Computed values

With DFT (r2SCAN), we obtain for La2RhZn6 (P-3m1, trigonal) a plasma frequency ωp of 3.65 eV, an RMS Fermi velocity of 3.99 ×10⁵ m/s, an interconnect figure of merit ρλ of 16.1 ×10⁻¹⁶ Ω m², a lowest free-carrier plasma energy of 3.60 eV, a ħω_p (max) of 3.68 eV and a resistivity × MFP along the best axis of 15.9 ×10⁻¹⁶ Ω m².

With DFT (r2SCAN), we obtain for Cu2AgAu4 (Pbam, orthorhombic) a plasma frequency ωp of 6.89 eV, an RMS Fermi velocity of 10.3 ×10⁵ m/s, an interconnect figure of merit ρλ of 11.2 ×10⁻¹⁶ Ω m², a lowest free-carrier plasma energy of 6.15 eV, a ħω_p (max) of 7.78 eV and a resistivity × MFP along the best axis of 8.99 ×10⁻¹⁶ Ω m².

With DFT (r2SCAN), we obtain for Zr3NbAl2C2 (P3m1) a plasma frequency ωp of 3.18 eV, an RMS Fermi velocity of 4.07 ×10⁵ m/s, an interconnect figure of merit ρλ of 21.9 ×10⁻¹⁶ Ω m², a lowest free-carrier plasma energy of 2.50 eV, a ħω_p (max) of 3.48 eV and a resistivity × MFP along the best axis of 19.6 ×10⁻¹⁶ Ω m².

With DFT (r2SCAN), we obtain for YNiSi3 (I4mm) a plasma frequency ωp of 5.09 eV, an RMS Fermi velocity of 7.90 ×10⁵ m/s, an interconnect figure of merit ρλ of 16.3 ×10⁻¹⁶ Ω m², a lowest free-carrier plasma energy of 3.42 eV, a ħω_p (max) of 5.74 eV and a resistivity × MFP along the best axis of 13.5 ×10⁻¹⁶ Ω m².

Calculations on Ti2Cu2In (P4/mbm, tetragonal) with DFT (r2SCAN) yield a plasma frequency ωp of 2.22 eV, an RMS Fermi velocity of 3.51 ×10⁵ m/s, an interconnect figure of merit ρλ of 36.1 ×10⁻¹⁶ Ω m², a lowest free-carrier plasma energy of 1.11 eV, a ħω_p (max) of 3.50 eV and a resistivity × MFP along the best axis of 14.9 ×10⁻¹⁶ Ω m².

With DFT (r2SCAN), we obtain for PdSe2 (Pnnm) a plasma frequency ωp of 4.41 eV, an RMS Fermi velocity of 5.26 ×10⁵ m/s, an interconnect figure of merit ρλ of 14.8 ×10⁻¹⁶ Ω m², a lowest free-carrier plasma energy of 4.08 eV, a ħω_p (max) of 4.62 eV and a resistivity × MFP along the best axis of 13.2 ×10⁻¹⁶ Ω m².

Calculations on Nb3ZnN (Cmcm) with DFT (r2SCAN) yield a plasma frequency ωp of 3.28 eV, an RMS Fermi velocity of 3.66 ×10⁵ m/s, an interconnect figure of merit ρλ of 17.8 ×10⁻¹⁶ Ω m², a lowest free-carrier plasma energy of 2.86 eV, a ħω_p (max) of 3.53 eV and a resistivity × MFP along the best axis of 15.0 ×10⁻¹⁶ Ω m².

With DFT (r2SCAN), we obtain for TiMnIr6 (P4/mmm, tetragonal) a plasma frequency ωp of 4.43 eV, an RMS Fermi velocity of 3.70 ×10⁵ m/s, an interconnect figure of merit ρλ of 10.4 ×10⁻¹⁶ Ω m², a lowest free-carrier plasma energy of 4.23 eV, a ħω_p (max) of 4.80 eV and a resistivity × MFP along the best axis of 8.78 ×10⁻¹⁶ Ω m².

With DFT (r2SCAN), we obtain for La2Ir7Al12 (P-6, hexagonal) a plasma frequency ωp of 2.54 eV, an RMS Fermi velocity of 4.44 ×10⁵ m/s, an interconnect figure of merit ρλ of 39.9 ×10⁻¹⁶ Ω m², a lowest free-carrier plasma energy of 0.94 eV, a ħω_p (max) of 4.20 eV and a resistivity × MFP along the best axis of 15.6 ×10⁻¹⁶ Ω m².

With DFT (r2SCAN), we obtain for AlZr3N2 (P63/mmc) a plasma frequency ωp of 2.71 eV, an RMS Fermi velocity of 3.31 ×10⁵ m/s, an interconnect figure of merit ρλ of 24.1 ×10⁻¹⁶ Ω m², a lowest free-carrier plasma energy of 2.50 eV, a ħω_p (max) of 2.81 eV and a resistivity × MFP along the best axis of 21.7 ×10⁻¹⁶ Ω m².

Calculations on Ca3MgNi2 (C2/m) with r2SCAN+rVV10 yield a plasma frequency ωp of 2.95 eV, an RMS Fermi velocity of 3.83 ×10⁵ m/s, an interconnect figure of merit ρλ of 23.9 ×10⁻¹⁶ Ω m², a lowest free-carrier plasma energy of 2.65 eV, a ħω_p (max) of 3.32 eV and a resistivity × MFP along the best axis of 22.0 ×10⁻¹⁶ Ω m².

With r2SCAN+rVV10, we obtain for Y4Bi3P (Cmmm, orthorhombic) a plasma frequency ωp of 2.03 eV, an RMS Fermi velocity of 5.97 ×10⁵ m/s, an interconnect figure of merit ρλ of 73.6 ×10⁻¹⁶ Ω m², a lowest free-carrier plasma energy of 1.90 eV, a ħω_p (max) of 2.22 eV and a resistivity × MFP along the best axis of 62.8 ×10⁻¹⁶ Ω m².

With DFT (r2SCAN), we obtain for Rh7Ir5 (Cmmm) a plasma frequency ωp of 8.02 eV, an RMS Fermi velocity of 5.57 ×10⁵ m/s, an interconnect figure of merit ρλ of 4.52 ×10⁻¹⁶ Ω m², a lowest free-carrier plasma energy of 7.80 eV, a ħω_p (max) of 8.20 eV and a resistivity × MFP along the best axis of 4.35 ×10⁻¹⁶ Ω m².

Calculations on V6Ru5Rh (C2/m, monoclinic) with DFT (r2SCAN) yield a plasma frequency ωp of 2.32 eV, an RMS Fermi velocity of 2.26 ×10⁵ m/s, an interconnect figure of merit ρλ of 23.6 ×10⁻¹⁶ Ω m², a lowest free-carrier plasma energy of 1.67 eV, a ħω_p (max) of 3.07 eV and a resistivity × MFP along the best axis of 13.3 ×10⁻¹⁶ Ω m².

With DFT (r2SCAN), we obtain for CaRuGa5 (P4/mmm, tetragonal) a plasma frequency ωp of 4.69 eV, an RMS Fermi velocity of 6.12 ×10⁵ m/s, an interconnect figure of merit ρλ of 15.3 ×10⁻¹⁶ Ω m², a lowest free-carrier plasma energy of 4.57 eV, a ħω_p (max) of 4.75 eV and a resistivity × MFP along the best axis of 14.4 ×10⁻¹⁶ Ω m².

Calculations on ScHf2Pt2 (P4/mbm, tetragonal) with DFT (r2SCAN) yield a plasma frequency ωp of 2.92 eV, an RMS Fermi velocity of 2.84 ×10⁵ m/s, an interconnect figure of merit ρλ of 17.9 ×10⁻¹⁶ Ω m², a lowest free-carrier plasma energy of 2.91 eV, a ħω_p (max) of 2.93 eV and a resistivity × MFP along the best axis of 17.5 ×10⁻¹⁶ Ω m².

With DFT (r2SCAN), we obtain for Ta5VMn4 (P4/mmm, tetragonal) a plasma frequency ωp of 4.03 eV, an RMS Fermi velocity of 4.77 ×10⁵ m/s, an interconnect figure of merit ρλ of 15.3 ×10⁻¹⁶ Ω m², a lowest free-carrier plasma energy of 3.32 eV, a ħω_p (max) of 4.34 eV and a resistivity × MFP along the best axis of 13.1 ×10⁻¹⁶ Ω m².

With DFT (r2SCAN), we obtain for Cu4NiS4 (I-42m, tetragonal) a plasma frequency ωp of 2.19 eV, an RMS Fermi velocity of 2.20 ×10⁵ m/s, an interconnect figure of merit ρλ of 26.0 ×10⁻¹⁶ Ω m², a lowest free-carrier plasma energy of 1.95 eV, a ħω_p (max) of 2.30 eV and a resistivity × MFP along the best axis of 23.3 ×10⁻¹⁶ Ω m².

Calculations on ZrAgZn (C2/m, monoclinic) with DFT (r2SCAN) yield a plasma frequency ωp of 3.66 eV, an RMS Fermi velocity of 4.01 ×10⁵ m/s, an interconnect figure of merit ρλ of 16.0 ×10⁻¹⁶ Ω m², a lowest free-carrier plasma energy of 3.29 eV, a ħω_p (max) of 3.96 eV and a resistivity × MFP along the best axis of 13.9 ×10⁻¹⁶ Ω m².

Calculations on CrAlB (Cmcm, orthorhombic) with DFT (r2SCAN) yield a plasma frequency ωp of 1.93 eV, an RMS Fermi velocity of 2.25 ×10⁵ m/s, an interconnect figure of merit ρλ of 33.2 ×10⁻¹⁶ Ω m², a lowest free-carrier plasma energy of 1.17 eV, a ħω_p (max) of 2.51 eV and a resistivity × MFP along the best axis of 19.2 ×10⁻¹⁶ Ω m².

With DFT (r2SCAN), we obtain for ScMg14In (P4/mmm, tetragonal) a plasma frequency ωp of 5.33 eV, an RMS Fermi velocity of 6.78 ×10⁵ m/s, an interconnect figure of merit ρλ of 12.6 ×10⁻¹⁶ Ω m², a lowest free-carrier plasma energy of 5.16 eV, a ħω_p (max) of 5.65 eV and a resistivity × MFP along the best axis of 11.4 ×10⁻¹⁶ Ω m².

With DFT (r2SCAN), we obtain for YAl2Ge2 (P-3m1) a plasma frequency ωp of 4.85 eV, an RMS Fermi velocity of 8.08 ×10⁵ m/s, an interconnect figure of merit ρλ of 17.9 ×10⁻¹⁶ Ω m², a lowest free-carrier plasma energy of 1.88 eV, a ħω_p (max) of 5.79 eV and a resistivity × MFP along the best axis of 12.8 ×10⁻¹⁶ Ω m².

With r2SCAN+rVV10, we obtain for LiTi3Se6 (P-3m1) a plasma frequency ωp of 2.00 eV, an RMS Fermi velocity of 2.61 ×10⁵ m/s, an interconnect figure of merit ρλ of 35.0 ×10⁻¹⁶ Ω m², a lowest free-carrier plasma energy of 0.40 eV, a ħω_p (max) of 2.43 eV and a resistivity × MFP along the best axis of 23.7 ×10⁻¹⁶ Ω m².

With DFT (r2SCAN), we obtain for CoSbSe (Pmn21, orthorhombic) a plasma frequency ωp of 1.04 eV, an RMS Fermi velocity of 2.60 ×10⁵ m/s, an interconnect figure of merit ρλ of 123 ×10⁻¹⁶ Ω m², a lowest free-carrier plasma energy of 0.85 eV, a ħω_p (max) of 1.25 eV and a resistivity × MFP along the best axis of 96.8 ×10⁻¹⁶ Ω m².